First-principles data

## Ca2 Ge1 S4 (space group #70)
PBEsol results
mean atomic volume: 24 A^3/atom

## Mo3 P7 Ta2 W2 (space group #156), neutral Mo-on-P antisite defect (site 4 of 7), supercell of 56 atoms
GAM results
density of states N(E) averaged over approximately E$_F$ ± 0.4 eV: 0.377 states/eV per atom

## SnSi3 (space group P3m1), neutral Si vacancy (site 4 of 9), 36-atom cell, Si-rich
r2SCAN results
ΔE$_f$: 3.6 eV

## Sn1 Ti1 Zr1 (space group #129)
HSE12 results
density of states N(E) averaged over approximately E$_F$ ± 0.2 eV: 0.612 states/eV per atom

## Be1 H1 Sb1 Sr1 (space group #156), (11$\bar{2}$0) surface, thickness t = 4.2 Å
HISS+SOC results
computed minimum direct band gap: 2.431 eV

## tetragonal WO$_3$ (space group #130), (101) surface, thickness t = 6.6 Å
HSE06 results
ionization potential (IP): 9.6 eV

## In2 Pd1 (space group #225), (111) surface, thickness t = 7.3 Å
PBEsol results
remark: doubtful
density of states N(E) averaged over approximately E$_F$ ± 0.2 eV: 0.470 states/eV per atom

## YAu3Ga2 (space group C2/m), (100) surface, 7.6 Å film
MACE-MPA-0 (machine-learned potential) results
E$_{surf}$: 0.9 J/m^2

## Al2 Ni1 O4 (space group #74), neutral Al-on-Ni antisite defect, supercell of 28 atoms
PBEsol results
cell spin magnetic moment: 5 μB
largest single-site spin moment (m$_{max}$): 1.414 μB

## Mg4 Zn3 (space group #148), neutral Mg vacancy (next to 2 Mg and 6 Zn), supercell of 28 atoms
r2SCAN results
average outward breathing displacement of the defect's nearest neighbours: -0.412 Å
largest displacement of a host atom: 0.491 Å

## Cu1 Ga1 Zn3 (space group #63), (110) surface, thickness t = 8.1 Å
HSE06 results
remark: doubtful: it includes the strain energy of another functional's geometry
E$_{surf}$: 0.9 J/m^2

## La4 Rh1 (space group #141), Ca substituting for La, 1-in-24 replacement
N12 results
density of states N(E) averaged over approximately E$_F$ ± 0.4 eV: 1.512 states/eV per atom